HSE run on tetragonal HfZr2Pt4Sb4 in I-42m, tetragonal finished: calculated band-gap energy = 1.3 eV
HSE run on tetragonal AuIn3As2Se2 in P-4m2, tetragonal (remark: doubtful: the k-mesh, or the interpolation on it, may be too coarse) finished: calculated band-gap energy = 0.2 eV
GGA-PBEsol run on Cr2HfVN4 in R3m finished: calculated band-gap energy = 0.0 eV
SG4 run on MoIr2Co in Cmcm, +0.75% biaxial strain in the (001) plane finished: calculated band-gap energy = 0.0 eV
HISS+SOC run on rhombohedral Ta2V3W in R-3m, rhombohedral, ε_biax = -2% in the (11-20) plane finished: calculated band-gap energy = 0.0 eV
GGA-PBEsol run on tetragonal Cs2KYBr6 in I4/mmm, tetragonal finished: calculated band-gap energy = 4.3 eV
DD-r2SCANH run on triclinic C3H20Cl2N2O5Pt in P-1, triclinic, P = 2 GPa finished: calculated band-gap energy = 5.6 eV
PBEsol+DMFT run on triclinic C6H23N3NiO7Te in P-1, triclinic finished: calculated band-gap energy = 2.0 eV
rev-vdW-DF2 run on monoclinic AuCl3 in P2_1/c, monoclinic, ε_biax = +0.5% in the (001) plane finished: calculated band-gap energy = 1.0 eV
DFT-LDA run on triclinic CoIrSb2O8 in P-1, triclinic, ε_biax = -1.5% in the (010) plane finished: calculated band-gap energy = 0.0 eV
GW (G0W0 from r2SCAN) run on triclinic Sr10N4SeS3 in P1, triclinic finished: calculated band-gap energy = 1.4 eV
GGA-PBEsol run on orthorhombic PbCO3 in Pmmn, orthorhombic finished: calculated band-gap energy = 3.2 eV; vs measured: PbCO3 (Pnma): band gap = 4.4 eV